| Crystal | Symmetry | Case | Functional | Result |
|---|---|---|---|---|
| Au5 O2 Rb7 | Immm | (101) face, half a layer of Rb termination above Au, from the bulk band edges | r²SCAN | ionisation energy 2.40 eV |
| Te3 Ti2 | P2₁/m | (102̄) face, Te termination above Te, Ti and Ti | r2SCAN+rVV10 | shift of the outer Te atoms toward the vacuum, relative to the slab midplane -0.62 angstrom |